Computed values

CrMoCN in P-3m1, no. 164 was studied in PET-OMat-S (machine-learned potential) (remark: without LO-TO splitting), where its highest zone-center phonon equals 756 cm⁻¹.